Computed values

At the r2SCAN+U level, Ca$_{3}$LaMn$_{2}$Ir$_{2}$O$_{12}$ [P1] shows a D(E$_{F}$) of 0.26 per eV per atom.
At the r2SCAN + spin-orbit coupling level, Mg2SnS4 [P4122] shows a SOC-induced valence-band spin splitting of 0.00 meV and a spin splitting Δ$_{CB}$ of 3 meV.